DFT results

Compound  Symmetry  System  Theory  Remark  Result
Co-Pd compound CoPd8  I4/mmm  neutral B at an interstitial site (B_i), supercell size: 27 atoms  r²SCAN+rVV10  doubtful  spin polarisation near the Fermi level -27.10 %; net spin moment of the cell 11.72 μB
Sn3Nb2S6Se4  P1  vanadium dopant on a Sn site (next to 4 S and 2 Se), substitution level 1/6  rVV10  doubtful: it relaxed to a cell whose proportions differ from the given one's by over 8%  computed gap between filled and empty levels 0.032 eV
HfGeSiN4  Cm  Sn substituting for Hf (6-fold site), 1 in 4  r²SCANh  -  computed widest gap near the Fermi level 2.996 eV; computed gap between filled and empty levels 2.996 eV
HfGe2BiO8  -  (100)-cut slab, approximately 10 Å thick  GGA-PBEsol  -  lattice constant a 6.376 Å; lattice constant b 6.831 Å; mean distance to the nearest neighbour 1.832 Å; height between the outermost atoms 9.360 Å
Sr4Sb2N  I4/mmm  (100) surface, 10.0 Å film  GGA-PBEsol  -  work function 3.54 eV
yttrium manganese aluminum germanide Y3MnAl3Ge2  P-62m  -  MS0  not the ground state; doubtful: it includes the strain energy of another functional's geometry  formation energy -0.68 eV/atom
barium osmium cobalt oxide BaOsCoO6  P312  -  r²SCAN  doubtful  hole mass (harmonic mean over directions) 1.987 m_e
HfZrH4S4  C2/m  -  BEEF-vdW  doubtful: the cell and its end members may not have kept one structure  energy of mixing from HfH2S2 and ZrH2S2 in the C2/m structure 0.496 meV/atom
CrSCl  P3m1  2D sheet, 2L  GW (G₀W₀@r²SCAN)  -  computed band gap 2.69 eV
calcium iron carbide CaFeC  -  (100)-cut slab, ~12 Å thick, indexed on the ordered crystal's axes  r²SCAN  -  density of states within about 0.2 eV of the Fermi level 0.515 states/eV per atom
IrGeP  Pmn21  neutral Ge-on-Ir antisite, 24-atom cell, from the pure elements  HSE  doubtful: it includes the strain energy of another functional's geometry  formation energy 4.32 eV
Y-Al compound Y3Al  Pm-3m  (111) surface, d_slab = 8.2 Å  HSE  -  density of states within about 0.2 eV of the Fermi level 0.830 states/eV per atom